Crystal  System  Theory  Remark  Distance from Ta to P (the 4th to 6th nearest P) [Å]  Stretching force constant between Ta and P (the 4th to 6th nearest P) [eV/Å²]
zinc-blende boron phosphide  interstitial Ta atom (Taᵢ), charge state +1  PBEsol  from a small supercell, whose images affect the defect strongly  2.50  9.4